First-principles data

According to LAK, orthorhombic Al$_8$Ni$_2$PtIrW$_4$ in Fmm2 (remark: doubtful) has an imaginary part of the refractive index at 589 nm of 3.278.
At the r²SCAN level, triclinic Cd$_4$Mg$_4$Te$_3$SSe$_4$ in P1 shows an electron effective mass of 0.26 m_0.
At the GGA-PBEsol level, rhombohedral Hg$_3$MgS$_4$ in R3m (biaxial ε$_∥$ = +1.5%, (11-20) plane) shows a strain energy E$_s$ of 2.811 meV per atom and a mean in-plane normal stress in the tension-positive convention of 1.258 GPa.
According to MACE-MPA-0 (machine-learned potential), orthorhombic AlIr$_2$Ca$_2$ in Immm has a formation energy per atom of -0.65 eV per atom.
According to GGA-PBEsol, BaSiO3 in R-3m (+1.5% biaxial strain in the (0001) plane, other dimensions held) has a hole eff. mass (directional harmonic avg.) of 1.779 m_0 and a mean in-plane normal stress in the tension-positive convention of 5.090 GPa.
At the SCAN+rVV10 level, Fe5Pt3 in I4/mmm shows a computed VBM–CBM gap of 0.00 eV.
At the RPA@r2SCAN level, tetragonal carbon dioxide in P4$_2$/mnm (initial structure: P41212) shows a formation energy per atom of -1.38 eV per atom.
According to r²SCAN, orthorhombic HMnOBr in Pmc2$_1$ (in the HMnOCl lattice) has a magnetic moment per atom of 0.00 μB/atom.
According to HSE, ZrSiO4 in I41/amd (+2% biaxial strain in the (110) plane, other dimensions held) has an average nearest-neighbour interatomic distance of 1.727 Å, a minimum first-shell distance around O of 1.639 Å and a maximum distance from O to its first-shell neighbors of 1.639 Å.
According to OFR2, ZrNbGe2 in P-6m2 (at 5 GPa) has a volume per atom of 18.3 A^3/atom.
According to GGA-PBEsol, tetragonal Zn$_5$SeTe$_4$ in I-4 has a hole eff. mass (directional harmonic avg.) of 0.190 m_0, a Hill-averaged shear modulus G$_H$ of 24.99 GPa, a polycrystalline Young's modulus (Hill) of 64.83 GPa, an elastic modulus C$_{11}$ of 81.21 GPa and an elastic modulus C$_{12}$ of 36.49 GPa.
At the DD-RSH-CAM level, monoclinic C$_2$H$_7$ClN$_4$O$_5$ in P2$_1$/c shows a computed minimum direct band gap of 9.537 eV.